Calculated properties

[PBEsol0] KGeO6I (P312): elastic stiffness coefficient c33 = 56.54 GPa, elastic stiffness coefficient c44 = 16.77 GPa, VRH Poisson's ratio = 0.280, polycrystalline longitudinal elastic wave velocity vl = 5.116 km s⁻¹, transverse acoustic velocity vT in polycrystalline form = 2.830 km s⁻¹, elastic-constant Debye temperature TD = 386.3 K
[DFT-PBEsol] InZnTi4O2 (P-6m2): elastic stiffness coefficient c33 = 250.4 GPa, elastic stiffness coefficient c44 = 92.22 GPa, VRH Poisson's ratio = 0.284, polycrystalline longitudinal elastic wave velocity vl = 6.324 km s⁻¹, transverse acoustic velocity vT in polycrystalline form = 3.472 km s⁻¹, elastic-constant Debye temperature TD = 486.1 K
[DFT-PBEsol] Ti2W2N3 (I4/mmm): elastic stiffness coefficient c33 = 772.6 GPa, elastic stiffness coefficient c44 = 138.6 GPa, VRH Poisson's ratio = 0.254, polycrystalline longitudinal elastic wave velocity vl = 7.187 km s⁻¹, transverse acoustic velocity vT in polycrystalline form = 4.126 km s⁻¹, elastic-constant Debye temperature TD = 623.1 K
[DFT-PBEsol] Zn3IrSc4 (P4/mmm): elastic stiffness coefficient c33 = 134.8 GPa, elastic stiffness coefficient c44 = 72.14 GPa, VRH Poisson's ratio = 0.291, polycrystalline longitudinal elastic wave velocity vl = 4.987 km s⁻¹, transverse acoustic velocity vT in polycrystalline form = 2.709 km s⁻¹, elastic-constant Debye temperature TD = 347.2 K
[DFT-PBEsol] HgAu2GeTe4 (I-42m): elastic stiffness coefficient c33 = 60.09 GPa, elastic stiffness coefficient c44 = 22.39 GPa, VRH Poisson's ratio = 0.373, polycrystalline longitudinal elastic wave velocity vl = 3.032 km s⁻¹, transverse acoustic velocity vT in polycrystalline form = 1.364 km s⁻¹, elastic-constant Debye temperature TD = 145.8 K
[BEEF-vdW] AlScGa6O12 (R-3): elastic stiffness coefficient c33 = 259.5 GPa, elastic stiffness coefficient c44 = 89.17 GPa, highest Γ-point phonon frequency of the simulation cell = 696.7 cm^-1, VRH Poisson's ratio = 0.339, polycrystalline longitudinal elastic wave velocity vl = 7.071 km s⁻¹, transverse acoustic velocity vT in polycrystalline form = 3.492 km s⁻¹
[DFT-PBEsol] Al2InP2Sb (P3m1): elastic stiffness coefficient c33 = 127.3 GPa, elastic stiffness coefficient c44 = 22.74 GPa, VRH Poisson's ratio = 0.319, HV (empirical estimate) = 3.885 GPa, polycrystalline longitudinal elastic wave velocity vl = 4.925 km s⁻¹, transverse acoustic velocity vT in polycrystalline form = 2.541 km s⁻¹
[DFT-PBEsol] ScY2Mg3 (P4/mmm): elastic stiffness coefficient c33 = 58.44 GPa, elastic stiffness coefficient c44 = 43.05 GPa, directionally averaged bare plasma frequency = 3.533 eV, ωp (basal plane) = 3.619 eV, Drude plasma energy ħω_p along the c axis = 3.355 eV, product of resistivity and electron mean free path, averaged over directions = 12.29 10⁻¹⁶ Ω m²
[DFT-PBEsol] CaZn3Al4 (P4/mmm): elastic stiffness coefficient c33 = 113.9 GPa, elastic stiffness coefficient c44 = 48.79 GPa, VRH Poisson's ratio = 0.262, polycrystalline longitudinal elastic wave velocity vl = 5.608 km s⁻¹, transverse acoustic velocity vT in polycrystalline form = 3.184 km s⁻¹, elastic-constant Debye temperature TD = 400.6 K
[DFT-PBEsol] InPd2W (P4/mmm): elastic stiffness coefficient c33 = 247.5 GPa, elastic stiffness coefficient c44 = 75.21 GPa, directionally averaged bare plasma frequency = 5.817 eV, ωp (basal plane) = 5.842 eV, Drude plasma energy ħω_p along the c axis = 5.766 eV, product of resistivity and electron mean free path, averaged over directions = 9.798 10⁻¹⁶ Ω m²
[DFT-r2SCAN] LaMnCoP2 (I-4m2): elastic stiffness coefficient c33 = 138.5 GPa, elastic stiffness coefficient c44 = 75.58 GPa, VRH Poisson's ratio = 0.246, polycrystalline longitudinal elastic wave velocity vl = 5.979 km s⁻¹, transverse acoustic velocity vT in polycrystalline form = 3.469 km s⁻¹, elastic-constant Debye temperature TD = 454.9 K
[DFT (LDA)] Sc3Te2Se (P-3m1): elastic stiffness coefficient c33 = 112.4 GPa, elastic stiffness coefficient c44 = 64.80 GPa, VRH Poisson's ratio = 0.287, polycrystalline longitudinal elastic wave velocity vl = 4.811 km s⁻¹, transverse acoustic velocity vT in polycrystalline form = 2.631 km s⁻¹, elastic-constant Debye temperature TD = 310.8 K